Simulation summary

NiCuAl4 [P-3m1], neutral Al vacancy (12-fold site), 24-atom cell, from the pure elements by PET-OMat-S (machine-learned potential) → formation enthalpy 1.29 eV
Ga3 N2 P1 [I4̄m2], neutral missing P atom (v_P), vs. pure elements, 30 atoms/cell by DFT (PBEsol) → formation enthalpy 0.33 eV
Mg8AuAl2 [Immm], neutral Au vacancy, 44-atom cell, from the pure elements by vdW-DF-cx (remark: doubtful: it includes the strain energy of another functional's geometry) → formation enthalpy 1.80 eV
Mo1 Ta7 [R3̄m], neutral missing Ta atom (v_Ta) (next to 3 Mo and 11 Ta), Mo-rich limit, 32-atom supercell by GAM (remark: doubtful: it includes the strain energy of another functional's geometry) → formation enthalpy 5.44 eV
Ca8 N4 Se1 [I4̄m2], neutral Se self-interstitial (Seᵢ), vs. pure elements, 26 atoms/cell by DFT (r2SCAN) → formation enthalpy -3.75 eV
C1 Ge4 Si4 Sn1 [I4̄m2], neutral Si on the C site (Si_C), vs. pure elements, 50 atoms/cell by BLYP (remark: doubtful: it includes the strain energy of another functional's geometry) → formation enthalpy -1.56 eV
La1 Si3 Sr1 [Cmcm], neutral La on the Sr site (La_Sr), vs. pure elements, 30 atoms/cell by DFT (r2SCAN) → formation enthalpy -0.51 eV
Ga1 O8 Ru1 Sr4 [Cmmm], neutral missing Sr atom (v_Sr) (site 1 of 2), vs. pure elements, 28 atoms/cell by r2SCAN+D3(BJ)-ATM (remark: not the ground state) → formation enthalpy 8.57 eV
Pd4 Sb4 Sr3 [Pmmm], neutral Sr on the Sb site (Sr_Sb) (3-fold site), vs. pure elements, 33 atoms/cell by hybrid DFT (HSE06) (remark: doubtful: it includes the strain energy of another functional's geometry) → formation enthalpy 1.64 eV
Au1 Ba2 Ga3 Ge4 [P4̄m2], neutral missing Ga atom (v_Ga) (5-fold site), vs. pure elements, 30 atoms/cell by hybrid DFT (HSE06) (remark: doubtful: it includes the strain energy of another functional's geometry) → formation enthalpy 1.22 eV
As1 Ga2 P1 [P1], neutral As self-interstitial (Asᵢ), vs. pure elements, 32 atoms/cell by hybrid DFT (HSE06) (remark: doubtful: it includes the strain energy of another functional's geometry) → formation enthalpy 4.18 eV
C1 N5 Ti2 W4 [P3m1], neutral missing N atom (v_N) (site 1 of 5), vs. pure elements, 48 atoms/cell by PET-OMAD-S (machine-learned potential) → formation enthalpy 0.81 eV